Calculated properties

Crystal; Symmetry; Case; Functional; Result
NbMoTe4; P-3m1; -1% (0001) biaxial strain; r2SCAN+rVV10; "unit cell dimension a 3.581 Å; lattice parameter c 28.30 Å; mass per unit volume 7.390 g cm⁻³; mean nearest-neighbour distance 2.757 Å; shortest center-to-vertex distance in the Te coordination polyhedron 2.729 Å; longest Te–neighbour distance in the first coordination sphere 2.784 Å"
CaY3Al8; R3m; -; r²SCAN; "unit cell dimension a 5.575 Å; lattice parameter c 27.22 Å; mass per unit volume 3.553 g cm⁻³; mean nearest-neighbour distance 2.929 Å; shortest center-to-vertex distance in the Al coordination polyhedron 2.759 Å; longest Al–neighbour distance in the first coordination sphere 2.801 Å"
FeNi5; P4/mmm; +3% (001) biaxial strain; GGA-PBEsol; "unit cell dimension a 2.531 Å; lattice parameter c 10.09 Å; mass per unit volume 8.976 g cm⁻³; mean nearest-neighbour distance 2.450 Å; shortest center-to-vertex distance in the Ni coordination polyhedron 2.434 Å; longest Ni–neighbour distance in the first coordination sphere 2.531 Å"
Mg6SnO8; Fm-3m; -; HSE06; "unit cell dimension a 8.529 Å; mass per unit volume 4.203 g cm⁻³; mean nearest-neighbour distance 2.087 Å; shortest center-to-vertex distance in the Mg coordination polyhedron 2.132 Å; longest Mg–neighbour distance in the first coordination sphere 2.134 Å"